Calculated properties

Zr₃Bi₂ (No. 166), with the lattice vectors of Ti₃Bi₂ by r2SCAN meta-GGA (remark: without LO-TO splitting) -> highest Γ-point phonon frequency 287 1/cm
HfZr4Se10 (P-3m1) by r²SCAN+rVV10 (remark: without LO-TO splitting) -> highest Γ-point phonon frequency 266 1/cm
CsLiSnBr₄Cl₂ (No. 5), under biaxial strain of -3% in the (001) plane by WC (remark: without LO-TO splitting) -> highest Γ-point phonon frequency 321 1/cm
Hf₃PtSe₆Te₂ (No. 10) by rVV10 (remark: without LO-TO splitting) -> highest Γ-point phonon frequency 210 1/cm
NaAuBaTeSe (No. 3), [010] axis strained by -2.4%, remaining dimensions unchanged by r2SCAN meta-GGA (remark: without LO-TO splitting) -> highest Γ-point phonon frequency 226 1/cm
Mg₂Hg₅S₇ (No. 160), +3% shear, axes [0001] and [11̄00] by HSE06 hybrid DFT (remark: without LO-TO splitting) -> highest Γ-point phonon frequency 380 1/cm
Fe₅Li (No. 123) by HSE06 hybrid DFT (remark: without LO-TO splitting) -> highest Γ-point phonon frequency 362 1/cm
Sb₄Se₄BrCl₃ (No. 156), [11̄00] axis strained by -3.6%, remaining dimensions unchanged by r²SCAN+D3(BJ) (remark: without LO-TO splitting) -> highest Γ-point phonon frequency 232 1/cm
Fr₂CdH₄ (No. 139), +3.6% shear, axes [001] and [110] by HISS (remark: without LO-TO splitting) -> highest Γ-point phonon frequency 1115 1/cm
WO₂ (No. 225), under biaxial strain of -0.5% in the (001) plane by PET-MAD-S 1.6 (machine-learned potential) (remark: without LO-TO splitting) -> highest Γ-point phonon frequency 537 1/cm
Sr₂AuSb (No. 123) by DFT (PBEsol) (remark: without LO-TO splitting) -> highest Γ-point phonon frequency 149 1/cm
TaW₂Nb (No. 6) by PET-OMAD-S (machine-learned potential) (remark: without LO-TO splitting) -> highest Γ-point phonon frequency 217 1/cm
In2Al4P5Bi (P3m1) by PET-OMAD-S (machine-learned potential) (remark: without LO-TO splitting) -> highest Γ-point phonon frequency 440 1/cm
LaTiCu2Ga (I-4m2) by PET-MAD-S 1.6 (machine-learned potential) (remark: without LO-TO splitting) -> highest Γ-point phonon frequency 217 1/cm
ZrTaFe₂ (No. 123), with the lattice vectors of ZrTaRu₂ by r2SCAN meta-GGA (remark: without LO-TO splitting) -> highest Γ-point phonon frequency 187 1/cm
GaGeSb (No. 166) by PET-OMAD-S (machine-learned potential) (remark: without LO-TO splitting) -> highest Γ-point phonon frequency 244 1/cm